Simulation summary

We ran r2SCAN with half a core hole on a hydroxyl's O at interstitial H (charge +1) in a-InGaZnO (In:Ga:Zn = 2:1:3) (remark: such values missed their lab check; a learned potential made the glass; some sites include a lasting rearrangement of the glass) and found that its average defect-induced shift in the oxygen K-edge absorption onset over 29 sites, each referenced to the same atom without the defect is 1.98 eV, its defect-induced shift of the O K-edge XAS onset for the same atom (lowest of 29 sites) is 1.07 eV, its edge-onset shift ΔE in the O K-edge absorption spectrum versus the same atom in the defect-free host, highest of 29 sites is 2.87 eV, its SD (1σ) of the shift in O K-edge XANES onset energy over 29 sites is 0.38 eV, its O K-edge XANES onset energy shift with respect to the same atom in the defect-free host, averaged over the 8 sites where the absorber is bonded to 2 In and 1 Zn is 1.90 eV and its shift of the O K-edge absorption onset relative to the same atom without the defect, mean over the 3 sites bonded to 3 In is 2.18 eV.
We ran transition-state theory on RPBE//r2SCAN+rVV10 on the reaction Ta-O-H* + GaMe3 → Ta-O-GaMe2* + CH4 (next cycle's ligand exchange; following O-H* + TaCl5 → O-TaCl4* + HCl and then O-TaCl4* + H2O → O-TaCl3(OH)* + HCl and then O-TaCl3(OH)* + H2O → O-TaCl2(OH)2* + HCl and then O-TaCl2(OH)2* + H2O → O-TaCl(OH)3* + HCl and then O-TaCl(OH)3* + H2O → O-Ta(OH)4* + HCl; the grafted Ta is bonded to one O and one OH of the surface) on α-cristobalite SiO$_{2}$(101) with a single-silanol surface concentration of 4.9 × 10¹⁴ cm⁻² (1.63 nm² supercell) (remark: r2SCAN+rVV10 missed its lab check on barriers; other bonds change too) and found that its log10 of the reaction rate per free site (s⁻¹) from the gas phase at 1 Torr and 100 °C is -10.2, its log10 of the reaction rate per free site (s⁻¹) from the gas phase at 1 Torr and 200 °C is -8.2, its log10 of the reaction rate per free site (s⁻¹) from the gas phase at 1 Torr and 300 °C is -6.8 and its log10 of the reaction rate per free site (s⁻¹) from the gas phase at 1 Torr and 400 °C is -5.9.
When a Zn atom (bonded to 4 O; 3.69 Å from the defect) at interstitial H (charge -1; as H on metal; nearest metals Ga at 1.6 Å, Ga at 2.7 Å, Ga at 2.9 Å, Zn at 3.2 Å and Zn at 3.4 Å) in a-InGaZnO (In:Ga:Zn = 1:2:1) is calculated with r2SCAN meta-GGA (remark: not checked against measurements; a learned potential made the glass; usually not the lowest form at this charge; without the cell's charged background, about 0.2 eV higher per unit of positive charge; with the core hole its sign may differ), the initial-state Zn 1s core-level binding energy shift relative to the Zn average in the defect-free film is -0.08 eV and the initial-state Zn 1s core-level binding energy shift relative to the same atom in the defect-free structure is -0.09 eV.
We ran rev-vdW-DF2 on an ordered monolayer of the alkene C14H12 (Ge-H* + R-CH=CH2 → Ge-CH2CH2R*, R = biphenyl-4-yl) on H–Ge(100)-2×1 (two H per dimer, one on each Ge) (2-molecule cell, 3.13 molecules/nm²) and found that its average number of bonds to the surface is 1 per molecule and its mean d(C_mol–Ge_surf) is 2.00 Å.
When a surface Ta atom (bonded to H and 4 N, and to Si of the adsorbate; 0.5 Å below the adsorbate-free surface's top heavy atom; one of 2 alike) beside reacted SiH3 (split into SiH (on N and Ta) and 2 × H (on Ta)) on bare cubic TaN(100), distorted (coverage 0.65 per nm²) is calculated with r2SCAN+rVV10 (remark: the thin slab distorts; the surface is metastable, as it has a lower form; other products may be lower), the d(Ta–H) is 1.81 Å, the shortest Ta-N bond distance is 2.26 Å, the maximum bond distance r$_{max}$(Ta–N) is 2.33 Å and the Ta(surface)-Si(adsorbate) bond distance is 2.54 Å.
We ran r2SCAN+rVV10 on vacancy-compensated Tb-doped Hf$_{0.5}$Zr$_{0.5}$O$_{2}$ in the antipolar Pbca structure, 6.25% Tb on cation sites, 1.56% V_O on O sites (0 GPa, Hf$_{15}$Zr$_{15}$Tb$_{2}$O$_{63}$ quasirandom supercell, single configuration) and found that its mean Tb charge state from Bader partitioning, positive for electron loss is 2.19 e, its mean Hf charge state from Bader partitioning, positive for electron loss is 2.73 e, its mean Zr charge state from Bader partitioning, positive for electron loss is 2.69 e and its mean O charge state from Bader partitioning, positive for electron loss is -1.36 e.
We ran HSE06 hybrid DFT on Al on Hf's site next to a vacancy of O in HfO2 in Pca21 (charge +2, spin 1/2, on the O site with 4 Hf at a mean 2.18 Å, about C1 symmetry, nucleus: Hf with 7 O at 2.05 to 2.28 Å, 3.7 Å from the atom with the most spin) (remark: the electron may be partly the host's own; the isotropic part lacks core polarization) and found that its ¹⁷⁷Hf isotropic hyperfine parameter a$_{iso}$ is -6.36 MHz and its axial part (A∥ − A$_{iso}$)/2 of the ¹⁷⁷Hf hyperfine tensor is 0.24 MHz.
We ran PBEsol with a finer k-mesh on r2SCAN+rVV10 geometries on a shorted metal-ferroelectric-metal structure of Pca2_1 Hf$_{0.5}$Zr$_{0.5}$O$_{2}$(001) with O-terminated RuO$_{2}$(100) as top and bottom electrodes (8 cation planes thick, ordered alloy, rutile RuO2 strained to fit the film, abrupt single-domain model, polarization counted from cubic fluorite, with 1 O added for each outermost cation at its top interface, at the bottom electrode) (remark: the same calculation in r2SCAN+rVV10 missed its lab check; carriers spilled into the film in r2SCAN+rVV10, so barriers and fields reflect a pinned band edge, not the interface; sensitive to spin; includes any change in the interface's bonding) and found that its electron barrier change ΔΦ$_{n}$ upon polarization switching (away from the electrode minus toward it) is 1.39 eV.